| compound | symmetry | case | theory | remark | surface energy per unit area [J/m^2] | expt. |
|---|---|---|---|---|---|---|
| Ti₂NbN₃(001) | I4/mmm | 19.2 Å slab | rVV10 | doubtful: it includes the strain energy of another functional's geometry | 1.61 | - |
| MoGeSi | I4mm | (110) surface, 6.9 Å film | DFT-PBEsol | - | 2.16 | - |
| HfMoN2 | P-6m2 | (11-20) surface, 4.5 Å film | DFT-PBEsol | - | 1.83 | - |
| zinc-blende CdSe | F-43m | (110) surface, 8.8 Å film | DFT (r2SCAN) | - | 0.36 | - |
| PbGeSSe(100) | Pmn2₁ | 8.1 Å slab | DFT (LDA) | doubtful: it includes the strain energy of another functional's geometry | 0.39 | - |
| hexagonal LaCl₃(0001) | - | 8.6 Å slab | DFT-PBE | doubtful: it includes the strain energy of another functional's geometry | 0.30 | - |
| Ag | Fm-3m | (001) surface, 8.1 Å film | WC | doubtful: it includes the strain energy of another functional's geometry | 1.10 | Ag (Fm-3m): mean surface energy 1.14 J/m² (crystal-vapour) |
| Cd₃SSe₂(110) | Cmc2₁ | 4.2 Å slab | DFT-PBE | - | 0.21 | - |
| Sc2VN3 | P-3m1 | (10-10) surface, 5.3 Å film | PET-MAD-S 1.6 (machine-learned potential) | - | 2.63 | - |
| fcc Ir(001) | - | 5.8 Å slab | WC | doubtful: it includes the strain energy of another functional's geometry | 3.23 | - |
| monoclinic InGaO₃(100) | - | 6.4 Å slab | DFT-PBEsol | - | 0.48 | - |
| ordered Hg₀.₅Zn₀.₅Se(112̄0) | P3m1 | 4.1 Å slab | DFT-PBE | doubtful: it includes the strain energy of another functional's geometry | 0.17 | - |